First-principles data

DFT (r2SCAN) predicts that a Ga atom (neighbours O at 1.92, 1.93, 2.01 and 2.09 Å; H at 1.55 Å; nearest metal Ga at 2.87 Å; 1.55 Å from the defect) at interstitial H (charge -1; as H on metal; nearest metals Ga at 1.6 Å, Ga at 2.3 Å, Ga at 2.6 Å, Ga at 3.0 Å and Ga at 3.2 Å) in amorphous Ga-Zn oxide (Ga:Zn = 5:1) (remark: not checked against measurements; a learned potential made the glass; usually not the lowest form at this charge; without the cell's charged background, about 0.2 eV higher per unit of positive charge; with the core hole its sign may differ) has an initial-state ΔBE(Ga 1s) vs. the Ga mean in the defect-free film of -0.27 eV and an initial-state chemical shift of the Ga 1s XPS binding energy from the same atom's defect-free value of -0.50 eV.
PBEsol on rescaled r²SCAN geometries gives a freestanding 1.13-nm-thick (101)-oriented thin film of Al3Ti in I4/mmm (D0_22, 13-layer slab, both surfaces Al-terminated, cleavage plane 0.87 Å above the next Al plane, T = 300 K, transport along [1-1-1]) (remark: not checked against measurements) a ballistic conductance per unit width at E − EF = -0.2 eV of 7.23 G₀/nm, a ballistic conductance per unit width at E − EF = -0.1 eV of 6.65 G₀/nm, a ballistic conductance per unit width at E − EF = +0.1 eV of 4.43 G₀/nm and a ballistic conductance per unit width at E − EF = +0.2 eV of 4.08 G₀/nm.
r²SCAN+rVV10 predicts that the band of the antisymmetric Si-N stretch of NH2 bonded to two Si (one mode per cell) at the reacting site before the step N-MoF5* + N2H4 → N-MoF4(NHNH2)* + HF (earlier: MoF6 binds at N-H and loses F as HF; one surface proton had also moved) on β-Si3N4(0001) with 6.0 NH2 and 6.0 NH per nm² (1.5 nm² cell) (remark: not checked against measurements; less sure, as it couples to atoms that were held) has an infrared intensity per cell for polarization perpendicular to the surface of 4.0 km/mol.
HSE06 on r²SCAN+rVV10 geometries predicts that a 6-layer stack of BN in Ab Bc Ca Ab Ca Ab stacking (atomic planes listed from the bottom, A/B/C for anions and a/b/c for cations) (remark: not checked against measurements) has a contribution of layer 5 from the bottom to the conduction band minimum of 12 % and a contribution of layer 6 from the bottom to the conduction band minimum of 3 %.
r²SCAN+rVV10 gives the reaction Si-H + NH3 → Si-NH2 + H2 of one molecule with one Si-H bond in hydrogenated silicon-rich silicon nitride (SRN, a-SiN:H, H atomic fraction 13%) represented by Si52N56H16 (at one 1.48 Å bond picked for a low transition state, with the attacked Si bonded to 1 H and 3 N, and the leaving H to 1 Si, in the product) (remark: the glass is a bond-switching model) a separation between the Si under attack and the incoming molecule's N of 1.71 angstrom.
DFT (r2SCAN) predicts that the N_O centre near the interface of Al2O3-capped Al0.25Ga0.75N(0001) (depth 2.9 Å in a-Al2O3 from interface 2 with the N face (000-1) of Al0.25Ga0.75N, site with 3 Al neighbours) (remark: one site in one model; not converged with the cell's size; its depth differs with its charge; the same calculation in HSE06 missed its lab check) has a U_eff (q = +1) of -1.49 eV.
optB88-vdW on rev-vdW-DF2 geometries gives an ordered monolayer of the thiol C18H38S (R-SH → RS* + ½ H2, R = octadecyl) on bare Ru(0001) (3.97 molecules per nm², 1 per cell) (remark: not checked against measurements) a reaction energy per molecule relative to the uncoated surface and gas-phase molecules (negative = favorable) of -4.19 eV.
harmonic transition-state theory on r²SCAN+rVV10//rev-vdW-DF2 gives the reaction AlFI2* → AlFI* + I* on Al-terminated D023-ZrAl3(110) (remark: the same calculation in rev-vdW-DF2 missed its lab check on barriers) a lg(k_fwd/s⁻¹) at 200 °C of 11.3, a lg(k_fwd/s⁻¹) at 300 °C of 11.5, a lg(k_fwd/s⁻¹) at 400 °C of 11.6, a lg(k_rev/s⁻¹) at 300 °C, site-normalised, unit coverages of 11.7 and a log10 of the reactive sticking probability at 300 °C of 0.0.
r²SCAN+rVV10 gives a surface O atom (bonded to H and 2 La, and to Al of the adsorbate; donating an H bond to O; 0.1 Å above the adsorbate-free surface's top heavy atom) beside the adsorbed product of the step O-AlMe(OiPr)* + H2O → O-Al(OH)(OiPr)* + CH4 (earlier: AlMe2(OiPr) monomer binds at O-H and loses Me as CH4) on hexagonal La2O3(0001) hydroxylated to 10.0 OH groups/nm² (θ = 0.83 nm⁻²) (remark: one of several forms of this termination; the surface is metastable, as it has a lower form; the product may have lower forms) an oxygen–hydrogen bond length of 0.98 angstrom, a shortest O–La bond length of 2.59 angstrom, a longest O-La bond distance of 2.81 angstrom, an O–Al bond length to the adsorbate of 1.78 angstrom and a donated H-bond length (H···O) of 1.83 angstrom.
TASK on r²SCAN geometries predicts that rhombohedral InGaZnO4 (R3m) with Re substituting for 11.1% of the Ga (1.4×10²¹ dopants per cm³) (crystalline, separate Ga and Zn layers, periodic dopants (q = 0, site sym. m), undoped r2SCAN cell, w/o SOC) (remark: not checked against measurements; another form is close in energy, and other methods may prefer it) has a calculated mean in-gap impurity-band position ⟨EIB⟩ − E_VBM (majority spin) of 1.34 eV, a calculated lower edge of the majority-spin in-gap impurity band relative to the VBM of 1.09 eV, a calculated energy above Ev of the top of the majority-spin impurity band in the band gap of 1.57 eV, a degree of filling of the spin-majority impurity band in the forbidden gap of 100 %, a Re-projected weight of the in-gap impurity band (majority spin) of 64 % and a contribution of the atoms neighboring Re to the majority-spin in-gap impurity band of 23 %.
rev-vdW-DF2 predicts that the elementary step Rh(CH2CHCH2)3* → Rh(CH2CHCH2)2* + CH2CHCH2* over Rh(211) in the presence of 7.9 preadsorbed NH species per nm² (in-plane cell area 1.78 nm²) (remark: this method missed its lab check on clean surfaces' barriers; an adsorbed state may be short-lived) has an activation energy (Ea) relative to the adsorbed reactant state of 0.15 eV.
r²SCAN on HSE06 geometries predicts that osmium at the titanium position in tetragonal SrTiO3 (charge 0, spin 1, about C1 symmetry, nucleus: O with 1 Ti at 1.93 Å, 1 Os at 1.99 Å and 3 Sr at 2.67 to 2.81 Å, 1.99 Å from the atom with the most spin) (remark: some of the distortion may be the host's own; in a test radical the isotropic part was over 25% off the all-electron value) has an isotropic ¹⁷O hyperfine constant A_iso of -3.19 MHz and an anisotropic ¹⁷O hyperfine coupling constant b (A∥ = a + 2b) of -3.51 MHz.
DFT (r2SCAN) gives a Si vacancy near the interface of HfO2/SiO2 on Si(001) (7.2 Å into the Si from interface 1, the upper (001) face of Si against SiO2, at a site bonded to 4 Si) (remark: one site in one model; a nearby site is lower; a lower state of another sort isn't counted; the same calculation in HSE06 missed its lab check) an Et − Ev (+1/0), Si of 0.09 eV.
transition-state theory on RPBE//r²SCAN+rVV10 predicts that the reaction Ge-H* + GaMe3 → Ge-GaMe2* + CH4 (ligand exchange on a hydrogen-ended surface) on Ge(100)-(2×1)-H with singly H-terminated dimer atoms (A = 1.28 nm² per surface cell) (remark: not checked against measurements) has a log10 of the rate in s⁻¹ per unoccupied site for gas-phase reactant at 1 Torr crossing the barrier at 100 °C of -17.7, a log10 of the rate in s⁻¹ per unoccupied site for gas-phase reactant at 1 Torr crossing the barrier at 200 °C of -14.0, a log10 of the rate in s⁻¹ per unoccupied site for gas-phase reactant at 1 Torr crossing the barrier at 300 °C of -11.5 and a log10 of the rate in s⁻¹ per unoccupied site for gas-phase reactant at 1 Torr crossing the barrier at 400 °C of -9.7.
DFT (r2SCAN) gives interstitial O near the HfO2/Si(001) interface (0.6 Å into the Si from interface 2, the lower (001) face of Si against HfO2, bonded to 2 Si at charge 0, bonded to 1 Hf + 1 Si at charge -2) (remark: one site in one model; shallow levels aren't counted) a stable charge q for EV ≤ EF ≤ EC of Si of 0.00 e.
RPBE//rev-vdW-DF2 predicts that H2* → 2 H* on Ir(111) with 2.5 nm⁻² of preadsorbed Me-amd (1.61 nm² cell, Me-amd: N,N'-dimethylacetamidinate) (remark: the saddle is mainly another motion than the bond's breaking; the clean surface's cell may differ in width; the clean surface's value is doubtful) has a change in apparent activation energy relative to the clean surface, both measured from the gas phase of 0.02 eV.
r²SCAN+rVV10 predicts that the reaction O-Zr(NMe2)3* + OH → O-Zr(NMe2)2(OH)* + NMe2 (ligand's substitution by a radical; following O-H* + Zr(NMe2)4 → O-Zr(NMe2)3* + HNMe2; the grafted Zr is bonded to two O of the surface) on hydroxylated monoclinic ZrO2(-111), with 4.5 bridging OH per nm² (1.33 nm² cell) has a ZPE correction to the reaction energy, separated reactants → separated products of 0.00 eV.
r²SCAN+rVV10 predicts that the reaction O(surface) + 1/2 S2(g) → S(surface) + 1/2 O2(g) on initially bare rutile SnO2(110), after replacing 0.8 O per nm² by S (surface area of 1.29 nm² per cell) (remark: not checked against measurements; sensitive to the slab's thickness) has an integral reaction energy at this coverage, averaged from zero coverage of 0.97 eV.
r²SCAN+rVV10 gives bismuth at the sulfur position in ordered GeSe0.75S0.25 in P-1 (ordered phase of the alloy) a number of unpaired electrons per defect of charge +1 of 0.0, a number of unpaired electrons per defect of charge 0 of 1, a number of unpaired electrons per defect of charge -1 of 0.0 and an on-site magnetic moment of Bi in the 0 charge state, integrated over the PAW sphere of 0.25 Bohr magnetons.
HSE06 at r²SCAN's lattice gives beryllium at the gallium position in zinc blende GaP in F-43m (charge -1, Td symmetry, local vibrational mode: the 3rd highest of 3, mostly of atoms other than the defect's Be, 3-fold degenerate, in a phonon gap) (remark: its lab check passed, but had no case like this) a harmonic mode frequency ω (64-site supercell, Brillouin zone sampled at one point) of 289 cm^-1.
RPBE//r²SCAN+rVV10 gives the reaction Ca* + 2 F* + HNMe2(g) → Ca vacancy + CaF(NMe2)(g) + HF(g) at a top Ca atom (originally bonded to 7 F) on CaF2(111) slab (surface area of 1.52 nm² per cell) (remark: r2SCAN+rVV10 missed its lab check on which materials etch) a ΔE_overall per atom removed of 6.41 eV.
HISS gives a hafnium vacancy neighboring a hydrogen interstitial in monoclinic HfO2 (spin magnetic moments of 0 and 1 μB in charge states -1 and -2, respectively, metastable in charge state -2) (remark: a lower electronic state was found; one charge is never the lowest (negative U); one vibration describes it poorly; from an extrapolated curve; such barriers missed their lab check, and real ones can be far lower) a classical barrier for electron capture at charge state -1 (configuration-coordinate diagram) of 0.07 eV and a nonradiative electron capture barrier in the Marcus approximation, charge state -1 before capture of 0.01 eV.
r²SCAN+rVV10 on rescaled rev-vdW-DF2 geometries gives the Cu_Si defect 3.4 Å beneath the Si/Ti-terminated (210) surface of TiSi (lattice parameters b < c < a) (remark: the same calculation in rev-vdW-DF2 missed its lab check on pure metals) a Cu_Si defect formation energy with chemical potentials from solid Cu and solid Si of 1.41 eV and an E_seg (vs. equivalent site 5.0 Å deep, negative when this site is preferred) of 0.04 eV.
harmonic transition-state theory on optB88-vdW//rev-vdW-DF2 predicts that the reaction Al(CH3)3Cl* + CoCl* → Al(CH3)2Cl* + Co(CH3)Cl* on Co(0001) (remark: the same calculation in rev-vdW-DF2 missed its lab check on barriers; a bond is so stretched that an adsorbate may be little more than its pieces; the barrier may be far too high, as the path may not begin at the reactant's lowest pose; only an estimate, as no saddle converged; a reactant or product has no intact minimum) has a base-10 logarithm of the per-site forward rate constant in s⁻¹ at 200 °C and unit coverages of 8.1, a base-10 logarithm of the per-site forward rate constant in s⁻¹ at 300 °C and unit coverages of 9.0 and a base-10 logarithm of the per-site forward rate constant in s⁻¹ at 400 °C and unit coverages of 9.5.